Computed values

## KInTe2 (potassium indium telluride) [I4/mcm]
r2SCAN results
energy of formation: -0.9 eV per atom

## manganese orthotellurate [R-3]
r²SCAN+U, with HSE06's ε∞ results
highest vibration at Γ, with the longitudinal shift: 725 cm⁻¹
static birefringence: 0.286